Computed values

## clean (111) surface of copper in comparison with amorphous HfO2 bearing 6.7 OH per square nanometer, initial uptake of (cyclopentadienyl)tris(dimethylamido)hafnium after the inhibitor acetylacetone (enol) (100 Pa; a layer with a one-molecule gap in each cell wherever it stays), precursor at 10 Pa
transition-state theory on r²SCAN+rVV10 (no better than guessing on published processes) results
remark: this method missed its lab check on sticking probabilities; first steps on ideal surfaces, not a film's selectivity; one patch of a glass that a learned potential made; the limits are for a further step that takes 1 s or no time; this approach missed its lab check on selectivity; uptake on Cu(111) is rough; uptake on HfO2 is rough
lower bound on log10 of the ratio of uptake rates, Cu(111) to HfO2, at 150 °C: -0.6
lower bound on log10 of the ratio of uptake rates, Cu(111) to HfO2, at 250 °C: -2.9
lower bound on log10 of the ratio of uptake rates, Cu(111) to HfO2, at 350 °C: -4.4
upper limit of the log10 uptake-rate ratio Cu(111)/HfO2 at 150 °C: 11.3
upper limit of the log10 uptake-rate ratio Cu(111)/HfO2 at 250 °C: 9.0
upper limit of the log10 uptake-rate ratio Cu(111)/HfO2 at 350 °C: 7.4